Simulation summary

Formula & Symmetry & Case & Theory & Remark & Result \\
\hline
Na2K3TeO6 & C2/m & - & DFT-r2SCAN & - & ΔH_f -1.5 eV per atom \\
Ca2Rh2ZnSn3 & Cm & - & DFT-r2SCAN & - & calculated energy gap 0.0 eV \\
Ba3K2Br8 & Cmmm & - & r2SCAN+rVV10 & - & ΔH_f -2.3 eV per atom \\
Na2CePaS4 & P2/m & - & DFT-r2SCAN & - & average Bader charge of Na 0.87 e; average Bader charge of Ce 1.80 e; average Bader charge of Pa 2.04 e; average Bader charge of S -1.39 e \\
Ce2O3 & Ia-3 & - & r2SCAN+U & - & electron effective mass 0.82 m₀ \\
Au2V6CN & P4/mmm & - & DFT-r2SCAN & - & nearest-neighbour bond length d(V–N) 1.99 Å; nearest-neighbour bond length d(V–C) 2.00 Å; nearest-neighbour bond length d(V–Au) 2.83 Å \\
PtHfLa & P4/nmm & - & DFT-r2SCAN & - & average Bader volume of La 26.1 Å^3; average Bader volume of Hf 15.5 Å^3; average Bader volume of Pt 34.7 Å^3 \\
Zn3CaRb2F12 & R-3m & - & DFT-r2SCAN & - & average Bader charge of Rb 0.94 e; average Bader charge of Ca 1.70 e; average Bader charge of Zn 1.69 e; average Bader charge of F -0.72 e \\
SrPt2GeSb & P21/m & - & DFT-r2SCAN & - & interband ε_2 at 3 eV 5.8; interband ε_2 at 5 eV 7.6 \\
Ga3RuLa & Pm-3m & 99Ru Mössbauer spectroscopy & DFT-r2SCAN & - & Ru Mössbauer isomer shift with respect to ruthenium metal -0.27 mm/s; eQV_zz(Ru) 0.00 mm/s \\
Ra2AtBrF2 & P4mm & - & r2SCAN shifted to the HSE06 gap with spin–orbit coupling & - & RI (long-wavelength limit) 1.89; electronic part of the relative permittivity (ε_el) 3.58; index of refraction at 589 nm 1.94; static electronic birefringence 0.016; birefringence at 589 nm 0.019; Abbe number 26 \\
Ni2Zr6N & C2/m & - & DFT-r2SCAN & - & real part of the dielectric function at 633 nm -1.1; dielectric loss factor ε″ at 633 nm wavelength 21 \\
Mn4LaS8 & R-3m & - & DFT-r2SCAN & - & saturation magnetization 0.20 T; spin polarisation at the Fermi level 81 % \\
Ba(OH)Br·2H2O & P4/nmm & - & r2SCAN+rVV10 & - & 5p-projected electron count per Ba site in the occupied bands 6.0; Ba 5p-band center vs. VBM (occupied states) -10.35 eV; 2p-projected electron count per O site in the occupied bands 5.1; O 2p-band center vs. VBM (occupied states) -2.67 eV; 1s-projected electron count per H site in the occupied bands 0.4; H 1s-band center vs. VBM (occupied states) -5.99 eV \\
VAlLa2O6 & P21/c & - & r2SCAN+U & - & 5d-projected electron count per La site in the occupied bands 1.1; La 5d-band center vs. VBM (occupied states) -4.43 eV; 4f-projected electron count per La site in the occupied bands 0.2; La 4f-band center vs. VBM (occupied states) -3.47 eV; 3p-projected electron count per Al site in the occupied bands 0.6; Al 3p-band center vs. VBM (occupied states) -5.59 eV \\
Al2O3 & C2/c & - & DFT-r2SCAN & - & nearest-neighbour bond length d(Al–O) 1.73 Å \\
Hf3Zr4TaN8 & R-3m & - & DFT-r2SCAN & - & interband ε_2 at 3 eV 1.2; interband ε_2 at 5 eV 3.0 \\
TiSc2MnO6 & P21/c & - & r2SCAN+U & - & G-modulus 76.2 GPa; modulus of elasticity 190 GPa; Poisson's ratio 0.25; D_calc 4.42 g/cc; K 114 GPa; universal elastic anisotropy index 0.74 \\
Heusler ScCu2In & Fm-3m & - & DFT-r2SCAN & metallic, and in good metals electrons carry most of the heat & carrier thermal conductivity at 300 K according to the Wiedemann–Franz law 52 W/mK; Pugh's ratio B/G 2.08; longitudinal sound velocity v_L 4.90 km/s; transverse speed of sound 2.65 km/s; average acoustic velocity 2.96 km/s; T_Debye 349 K; theoretical minimum κ_L 0.89 W/mK \\
Cs2Zn3PuF12 & C2/m & - & r2SCAN+U & - & average volume per atom 17 A^3/atom \\
In2Mg7Ba3 & P2/m & - & DFT-r2SCAN & - & In-site V_zz 5.67 ×10²¹ V/m²; quadrupole asymmetry parameter for indium 0.24; modulus of the indium nuclear quadrupole coupling e²Qq/h 106 MHz; highest nuclear quadrupole resonance frequency of indium 17.6 MHz \\
Ti3TaCo4 & R-3m & - & DFT-r2SCAN & - & real part of the dielectric function at 633 nm 12; dielectric loss factor ε″ at 633 nm wavelength 18 \\
EuCs2P4O12 & I-4 & - & DFT-r2SCAN & - & ab-plane effective electron mass 0.51 m₀; effective electron mass in the c direction 0.55 m₀ \\
V3O5F3 & Cc & - & r2SCAN+U & - & 3d-projected electron count per V site in the occupied bands 2.9; V 3d-band center vs. VBM (occupied states) -4.24 eV; 2p-projected electron count per O site in the occupied bands 4.7; O 2p-band center vs. VBM (occupied states) -3.94 eV; 2p-projected electron count per F site in the occupied bands 5.6; F 2p-band center vs. VBM (occupied states) -4.96 eV \\